| Crystal | Symmetry | Functional | Result |
|---|---|---|---|
| Hg4I | P6/mmm | r²SCAN+rVV10 | volume per atom 32.1 Å³/atom |
| cubic Cs2NiVI6 | Fm-3m | r²SCAN+rVV10 | largest atomic magnetic moment 2.79 μB; saturation magnetic polarisation Js 0.16 T; magnetic energy difference ΔE = E_other − EFM (lowest-energy other order) 5 meV per magnetic atom |
| SrCaZr2O6 | Pmc21 | DFT (r2SCAN) | static dielectric constant ε0 35.7 |
| Nb3Te2 | I4/mmm | r²SCAN+rVV10 | ħω_p (largest principal component) 4.94 eV; plasma frequency anisotropy (ωp,max − ωp,min) 3.42 eV |
| orthorhombic PdPt2CdGa2 | Cmmm | DFT (r2SCAN) | D_calc 11.45 g/cm3; signed distance to the hull of all other phases (positive above) 43 meV/atom; cohesive energy (E_coh) 4.28 eV atom⁻¹; N(EF) 0.29 per eV per atom |
| rock-salt zirconium carbide | Fm-3m | DFT (PBEsol) | phonon contribution to the resistivity at T = 300 K along the best-conducting axis 16.07 μΩ·cm; maximum-to-minimum directional resistivity ratio 1.00; 300 K nanowire resistivity for a square cross section 8 nm on a side 44.0 μΩ·cm |
| orthorhombic Th2PON | Amm2 | DFT (r2SCAN) | formation energy -2.46 eV atom⁻¹ |
| monoclinic Lu(BF4)F2 | P21/m | DFT (r2SCAN) | formation energy -3.69 eV atom⁻¹ |